Ag7In6 (space group R-3m), neutral In vacancy (8-fold site), 26-atom cell by r2SCAN+SOC → density of states N(E) averaged over approximately EF ± 0.4 eV 0.340 states/eV per atom
Al5N4As (space group Cm), O substituting for N (site 1 of 2), 1 in 12 by HSE06 → density of states N(E) averaged over approximately EF ± 0.4 eV 0.047 states/eV per atom